Calculated properties

Calculations on tantalum diffusion by exchange with a vacancy in VN in P-6m2, #187 (at a V lattice site with a paired V vacancy, rich limits bounded by the pure elements or by spontaneously forming vacancies, no competing compounds included) with PBEsol on r²SCAN geometries (remark: the same calculation in r2SCAN missed its lab check; diffusion in real samples may be far faster) yield an activation energy of diffusion with equilibrium vacancies, V-rich of 7.40 eV and an activation energy of diffusion with equilibrium vacancies, N-rich of 4.64 eV. Calculations on iron diffusion by exchange with a vacancy in Ag in Fm-3m, #225 (Ag-site substitutional–vacancy pair, vacancy also on the Ag site) with PBEsol on r²SCAN geometries (remark: the same calculation in r2SCAN missed its lab check on differences between solutes) yield an activation energy for diffusion including vacancy formation, thermal equilibrium vacancies of 1.87 eV and an activation energy for diffusion with a frozen-in vacancy concentration of 0.88 eV. With optB86b-vdW on r²SCAN geometries, we obtain for ruthenium diffusion by exchange with a vacancy in NiAl in Pm-3m, #221 (Ru on an Al site next to an Al vacancy, the lowest-energy complex having Ru shifted to Ni's site, μ limits set by elemental references or spontaneous vacancies, other phases excluded) (remark: the same calculation in r2SCAN missed its lab check; a lower, disordered structure isn't counted; an upper bound; diffusion in real samples may be far faster) an activation energy of diffusion with equilibrium vacancies, Ni-rich of 2.50 eV and an activation energy of diffusion with equilibrium vacancies, Al-rich of 3.57 eV. With r²SCAN, we obtain for palladium diffusion by exchange with a vacancy in TiSi$_2$ in Cmcm, #63 (substituting for Si, with an Si vacancy partner, cell setting a < c < b, rich conditions bounded by the elemental phases or by spontaneous vacancy formation, other compounds neglected) (remark: this method missed its lab check; diffusion in real samples may be far faster) an activation energy of diffusion with equilibrium vacancies, Ti-rich of 1.41 eV and an activation energy of diffusion with equilibrium vacancies, Si-rich of 2.11 eV. Calculations on Bi migration by the vacancy mechanism in Ni2Al3 in P-3m1 (starting from Bi on Ni's site and a vacancy of Ni, whose lowest pair has Bi moved to Al's site, rich limits set by the pure elements or spontaneous vacancies, ignoring other compounds) with RPBE on r²SCAN geometries (remark: the same calculation in r2SCAN missed its lab check; an upper bound; diffusion in real samples may be far faster) yield an activation energy of diffusion with equilibrium vacancies, Ni-rich of 2.88 eV and an activation energy of diffusion with equilibrium vacancies, Al-rich of 1.40 eV. With RPBE on r²SCAN geometries, we obtain for lanthanum diffusion by exchange with a vacancy in TaN in P-6m2, #187 (Ta-substitutional, in a pair with V_Ta, rich limits at Δμ$_i$ = 0 or zero vacancy formation energy, whichever is reached first, without other compounds) (remark: the same calculation in r2SCAN missed its lab check; may not be converged with the cell's size; a structure wasn't relaxed in its final electronic state; diffusion in real samples may be far faster) an activation energy of diffusion with equilibrium vacancies, Ta-rich of 5.27 eV and an activation energy of diffusion with equilibrium vacancies, N-rich of 3.38 eV. Calculations on iron diffusion by exchange with a vacancy in MoSi$_2$ in I4/mmm, #139 (Mo-substitutional, in a pair with V_Mo, rich limits at Δμ$_i$ = 0 or zero vacancy formation energy, whichever is reached first, without other compounds) with PBEsol on r²SCAN geometries (remark: the same calculation in r2SCAN missed its lab check; may not be converged with the cell's size; an upper bound; diffusion in real samples may be far faster) yield an activation energy of diffusion with equilibrium vacancies, Mo-rich of 9.83 eV and an activation energy of diffusion with equilibrium vacancies, Si-rich of 8.03 eV. Calculations on Sc migration by the vacancy mechanism in Re in P63/mmc (on Re's site, paired with a vacancy of Re) with PBEsol on r²SCAN geometries (remark: the same calculation in r2SCAN missed its lab check on differences between solutes) yield an activation energy for diffusion including vacancy formation, thermal equilibrium vacancies of 4.68 eV and an activation energy for diffusion with a frozen-in vacancy concentration of 1.19 eV. With r²SCAN, we obtain for Zn migration by the vacancy mechanism in ZrC in Fm-3m (on Zr's site, paired with a vacancy of Zr, rich limits set by the pure elements or spontaneous vacancies, ignoring other compounds) (remark: this method missed its lab check; a lower path may be missing; diffusion in real samples may be far faster) an activation energy of diffusion with equilibrium vacancies, Zr-rich of 8.64 eV and an activation energy of diffusion with equilibrium vacancies, C-rich of 7.49 eV. Calculations on hafnium diffusion by exchange with a vacancy in Pd$_2$Si in P-62m, #189 (Pd-substitutional, in a pair with V_Pd, rich limits at Δμ$_i$ = 0 or zero vacancy formation energy, whichever is reached first, without other compounds) with PBEsol on r²SCAN geometries (remark: the same calculation in r2SCAN missed its lab check; the whole cell distorts, so it may depend on the cell's size; diffusion in real samples may be far faster) yield an activation energy of diffusion with equilibrium vacancies, Pd-rich of 3.18 eV and an activation energy of diffusion with equilibrium vacancies, Si-rich of 2.04 eV. With RPBE on r²SCAN geometries, we obtain for cadmium diffusion by exchange with a vacancy in PtAl$_2$ in Fm-3m, #225 (Al-substitutional, in a pair with V_Al, rich limits at Δμ$_i$ = 0 or zero vacancy formation energy, whichever is reached first, without other compounds) (remark: the same calculation in r2SCAN missed its lab check; diffusion in real samples may be far faster) an activation energy of diffusion with equilibrium vacancies, Pt-rich of 1.51 eV and an activation energy of diffusion with equilibrium vacancies, Al-rich of 2.83 eV. Calculations on iron diffusion by exchange with a vacancy in Ta in Im-3m, #229 (Ta-site substitutional–vacancy pair, vacancy also on the Ta site) with r²SCAN (remark: this method missed its lab check on differences between solutes) yield an activation energy for diffusion including vacancy formation, thermal equilibrium vacancies of 4.13 eV and an activation energy for diffusion with a frozen-in vacancy concentration of 0.96 eV. Calculations on zirconium diffusion by exchange with a vacancy in Ti$_5$Si$_3$ in P6$_3$/mcm, #193 (Ti-substitutional, in a pair with V_Ti, rich limits at Δμ$_i$ = 0 or zero vacancy formation energy, whichever is reached first, without other compounds) with RPBE on r²SCAN geometries (remark: the same calculation in r2SCAN missed its lab check; a structure wasn't relaxed in its final electronic state; diffusion in real samples may be far faster) yield an activation energy of diffusion with equilibrium vacancies, Ti-rich of 5.40 eV and an activation energy of diffusion with equilibrium vacancies, Si-rich of 4.20 eV. With optB86b-vdW on r²SCAN geometries, we obtain for tantalum diffusion by exchange with a vacancy in Ru$_2$Al$_3$ in I4/mmm, #139 (Ta on an Ru site next to an Ru vacancy, the lowest-energy complex having Ta shifted to Al's site, μ limits set by elemental references or spontaneous vacancies, other phases excluded) (remark: the same calculation in r2SCAN missed its lab check; an upper bound; diffusion in real samples may be far faster) an activation energy of diffusion with equilibrium vacancies, Ru-rich of 5.35 eV and an activation energy of diffusion with equilibrium vacancies, Al-rich of 3.68 eV. Calculations on beryllium diffusion by exchange with a vacancy in NbN in P-6m2, #187 (Nb-substitutional, in a pair with V_Nb, rich limits at Δμ$_i$ = 0 or zero vacancy formation energy, whichever is reached first, without other compounds) with optB86b-vdW on r²SCAN geometries (remark: the same calculation in r2SCAN missed its lab check; diffusion in real samples may be far faster) yield an activation energy of diffusion with equilibrium vacancies, Nb-rich of 5.26 eV and an activation energy of diffusion with equilibrium vacancies, N-rich of 2.59 eV. Calculations on ruthenium diffusion by exchange with a vacancy in RhAl in Pm-3m, #221 (Ru on an Al site next to an Al vacancy, the lowest-energy complex having Ru shifted to Rh's site, μ limits set by elemental references or spontaneous vacancies, other phases excluded) with optB86b-vdW on r²SCAN geometries (remark: the same calculation in r2SCAN missed its lab check; an upper bound; diffusion in real samples may be far faster) yield an activation energy of diffusion with equilibrium vacancies, Rh-rich of 1.92 eV and an activation energy of diffusion with equilibrium vacancies, Al-rich of 3.65 eV.